Simulation summary

Task: estimate the PBE result for a sheet of HfTeSe2.
Answer: electronic DOS in a window of about ±0.2 eV centered on the Fermi energy 0.107 states/eV per atom